First-principles data

Compound & Space group & Functional & Result \\
\hline
FrTl(SeO4)2 & R-3 & r2SCAN shifted to the HSE06 gap & onset of direct absorption at 1 per μm 4.36 eV; calculated onset above band gap 0.53 eV; onset of direct absorption at 10 per μm 4.89 eV; direct absorption at 589 nm 0.00 per μm; efficiency of an ideal solar cell 0.5 μm thick by direct absorption 0.0 % \\
Nb2FeB2 (niobium iron boride) & Cmmm & r2SCAN meta-GGA & interband ε2 (3 eV) 18; interband ε2 (5 eV) 14 \\